According to r2SCAN+rVV10, the etch step *TaCl + *Cl → TaCl2(g) (the Ta is an adatom, and takes Cl from the terrace) on Ta(110) with 0.8 Cl per nm² on its terrace (1.23 nm² cell) has a TS Bader partial charge on the reacting Ta atom of 0.24 e and a TS Bader partial charge on the reacting Cl atom of -0.77 e.

At the r2SCAN+rVV10 level, the etch step *Ta + *OH + HBr(g) → *Ta-Br + H2O(g) (HBr turning OH into H2O) on a-Ta₂O₅ (4.7 OH/nm²) (at a site with one Ta that starts bonded to O at 1.86, O at 1.90, O at 1.93, O at 1.97, O at 2.16 and O at 2.17 Å, 1.27 nm² cell) (remark: one patch of a glass that a learned potential made; the saddle covers only a later part of the step; the surface is metastable, as it has a lower form; charges from the smooth valence density) shows a net atomic charge of the reacting Ta in the TS from Bader analysis of 2.95 e, a net atomic charge of the reacting O in the TS from Bader analysis of -1.32 e, a net atomic charge of the reacting Br in the TS from Bader analysis of -0.70 e and a net atomic charge of the reacting H in the TS from Bader analysis of 0.67 e.